DFT results

RhAu₇ in Fm3̄m, No. 225 was studied in r2SCAN+rVV10, where its total magnetic moment per atom equals 0.00 μ_B/atom.
ZrMnP in Pnma, No. 62 was studied in DFT-r2SCAN, where its elongation of the crystal's equilibrium form equals 1.03, its flatness of the Wulff polyhedron equals 1.02, its fractional area of the dominant set of symmetry-equivalent faces on the Wulff polyhedron equals 32 %, its surface energy weighted by Wulff facet area fractions equals 1.828 J/m², its E_f of a 5 nm nanoparticle equals -0.882 eV atom⁻¹ and its Wulff shape sphericity Ψ equals 0.95.
A neutral vacancy on the selenium sublattice in Hg₂ZnSe₃ in Cc, No. 9 was studied in r2SCAN+rVV10, where its vacancy-induced change in total magnetic moment equals 0.00 Bohr magnetons.
Sc₆Sn₂O in Fm3̄m, No. 225 was studied in r2SCAN+rVV10, where its surface energy weighted by Wulff facet area fractions equals 1.21 J/m², its fractional area of the dominant set of symmetry-equivalent faces on the Wulff polyhedron equals 64 %, its flatness of the Wulff polyhedron equals 1, its elongation of the crystal's equilibrium form equals 1, its Wulff shape sphericity Ψ equals 0.94 and its E_f of a 5 nm nanoparticle equals -0.963 eV atom⁻¹.